Al3PAs2 [Imm2] by PET-OMat-S (machine-learned potential) (remark: without LO-TO splitting) → highest phonon wavenumber at q = 0 (without LO–TO splitting) 409 cm⁻¹
inverse spinel Fe3O4 by SevenNet-0 (machine-learned potential) (remark: without LO-TO splitting) → highest phonon wavenumber at q = 0 (without LO–TO splitting) 561 cm⁻¹ [observed: highest zone-centre phonon 664.9 cm⁻¹ (magnetite, A1g Raman mode, Lorentzian fit, Raman spectroscopy)]